{"compound": "InSc2AlN4", "space_group": "P-4m2", "system": "+0.75% biaxial strain in the (001) plane", "method": "r2SCAN", "remark": "doubtful", "directionally averaged hole effective mass (harmonic mean) [m0]": 8.123}
{"compound": "NbVO5", "space_group": "Cm", "system": "-3.6% biaxial strain in (001), no Poisson relaxation", "method": "mBJ", "remark": "doubtful", "directionally averaged hole effective mass (harmonic mean) [m0]": 2.362}